Simulation summary

Q: What does optB88-vdW//rev-vdW-DF2 give for the reaction Ti(NH3)CpCl2* → Ti(HCl)(NH2)CpCl* on N/Ti-terminated TiN(100) (remark: this method puts whole depositions too far uphill; close to its periodic image, so may depend on the cell's size)?
A: The energy of reaction with all species adsorbed separately is 1.38 eV.

Q: What does r2SCAN+rVV10//rev-vdW-DF2 give for CCHC(ads) → CHC(ads) + C(ads) on Ru(10-15) (remark: not checked against measurements)?
A: The energy of reaction with all species adsorbed separately is -0.82 eV.

Q: What does r2SCAN+rVV10//rev-vdW-DF2 give for the reaction MoH(Cp)* → Mo(Cp)* + H* on Si-terminated tetragonal MoSi2(112) (remark: this method puts whole depositions too far uphill)?
A: The energy of reaction with all species adsorbed separately is -0.91 eV.

Task: estimate the optB88-vdW//r2SCAN+rVV10 result for the reaction O-H* + Ru(C6H6)(chd) → O-Ru(chd)(C6H6·H)* (Ru(C6H6)(chd) = (benzene)(1,3-cyclohexadiene)ruthenium) on amorphous SiO2 with 4.1 OH per nm² (1.45 nm² cell) (remark: not checked against measurements; one patch of a glass that a learned potential made; the slab has a lower form).
Answer: reaction energy to the adsorbed products, relative to the separated reactants -0.42 eV

Q: What does RPBE//r2SCAN+rVV10 give for the etch step *Al + *NH2 + HI(g) → *Al-I + NH3(g) (HI turning NH2 into NH3) on AlN(0001) with a mixed 3:1 NH2:NH3 termination covering all outermost Al atoms (1.00 nm² cell) (remark: not checked against measurements; other bonds change too; the polar slab has an unscreened field)?
A: The reaction energy ΔEr (free reactants → free products) is 1.08 eV.

Task: estimate the optB88-vdW//rev-vdW-DF2 result for the reaction BHCl2* → BHCl* + Cl* on W(110) (remark: not checked against measurements).
Answer: energy of reaction with all species adsorbed separately -0.85 eV

Task: estimate the r2SCAN+rVV10//rev-vdW-DF2 result for the reaction COH* → OH* + C* on Sc/Si-terminated ScSi(010) (axes c < a < b) (remark: not checked against measurements; the program warned about an electronic state).
Answer: energy of reaction with all species adsorbed separately -1.76 eV

Task: estimate the HSE06-D3(BJ)//r2SCAN+rVV10 result for the reaction O-H* + MoCl5 → O-MoCl4* + HCl at a full inhibitor layer of butylphosphonic acid (bound by BuPO3H2 + OH* → PC4H10O3* + H2O; 3.3 per nm²) on amorphous HfO2 with 6.7×10¹⁴ OH/cm² (1.19 nm² cell) (remark: not checked against measurements; one patch of a glass that a learned potential made; the separated products may be too high).
Answer: net reaction energy with reactants and products at infinite separation -0.95 eV

Task: estimate the RPBE//rev-vdW-DF2 result for the reaction cyclo[C(CH2CH3)(SiCl)CHCHCHCH]* → (EtCp)* + SiCl* on Ru/Si-terminated CsCl-type RuSi(110) (remark: not checked against measurements).
Answer: energy of reaction with all species adsorbed separately 0.13 eV

Q: What does RPBE//r2SCAN+rVV10 give for the etch step (*Si)SiF3 → *SiF + SiF2(g) (SiF2 leaving; once the site has reacted with 2 F2) on F-terminated Si(110) (one F per surface Si atom) (1.25 nm² cell) (remark: r2SCAN+rVV10 missed its lab check on desorption; may include the relief of strain in an etched pit)?
A: The ΔE_rxn (to separated products) is -0.47 eV and the desorption energy of the gas-phase product is -0.73 eV.

Task: estimate the r2SCAN+rVV10 result for the etch step (*N)SiF3 + PF5(g) → *N(PF4) + SiF4(g) (PF5 breaking the last Si-N back bond; once the site has reacted with 2 HF; the site also has a dative bond) on NH2/NH-terminated β-Si3N4(0001) (6.0 and 6.0 nm⁻², respectively) (1.50 nm² cell) (remark: not checked against measurements; other bonds change too; the reference surface relaxed to a lower form).
Answer: reaction energy ΔE = E(separated products) − E(separated reactants) -0.10 eV

Task: estimate the r2SCAN+rVV10//rev-vdW-DF2 result for the reaction cyclo[CH2CH2CH2CH2CH2CH2CH2CH]* → cyclo[CH2CH2CH2CH2CH2CH2CHCH]* + H* on Si-terminated PtSi(011) (axes b < a < c) (remark: not checked against measurements).
Answer: energy of reaction with all species adsorbed separately -0.38 eV

Task: estimate the RPBE//rev-vdW-DF2 result for the reaction SiH4* → SiH3* + H* on Si-terminated CoSi2(111) precovered with 3.6 CO per nm² (1.12 nm² cell) (remark: not checked against measurements).
Answer: energy of reaction with all species adsorbed separately -0.21 eV

Task: estimate the optB88-vdW//rev-vdW-DF2 result for cyclo[CCHCHCHCH]* → cyclo[CCCHCHCH]* + H* on Mo(110) (remark: not checked against measurements).
Answer: energy of reaction with all species adsorbed separately -0.50 eV

Q: What does RPBE//rev-vdW-DF2 give for the reaction Rh(C2H5)(CO)2* → Rh(C2H4)(CO)2* + H* on Rh(111) (remark: this method puts whole depositions too far uphill)?
A: The energy of reaction with all species adsorbed separately is -0.38 eV.

Q: What does PBE0-D3(BJ) on r2SCAN+rVV10 geometries give for the reaction B-N + NH3 → B-NH2 + H-N of one molecule with one B-N bond in Si28B24N54C8H10 model of amorphous SiBCN with 8 at.% hydrogen (mean over 3 typical bonds) (remark: the same calculation in r2SCAN+rVV10 missed its lab check on reaction energies; the glass is a bond-switching model; this glass's gap and easiest reactions may be those of defects; at some sites the attacked bond doesn't fully break)?
A: The ΔEr with respect to the isolated gas molecule and the empty glass host (exothermic if < 0) is -0.13 eV.